formula, case, functional, remark, length of the breaking Ni-Cl bond in the transition state [angstrom], r(Cl···Al) of the newly forming bond in the transition structure [angstrom], magnitude of the TS imaginary frequency with the slab atoms held fixed [cm^-1], net Bader charge of the adsorbate at the transition state [e], zero-point energy correction to the forward activation energy [eV]
Ni(tmeda)Cl2* + Al(CH3)2Cl* -> Ni(tmeda)Cl* + Al(CH3)2Cl2* on the Al-terminated (100) surface of NiAl, tmeda: tetramethylethylenediamine, rev-vdW-DF2, "the barrier may be far too high, as the path may not begin at the reactant's lowest pose", 3.42, 3.66, 37, -3.57, -0.06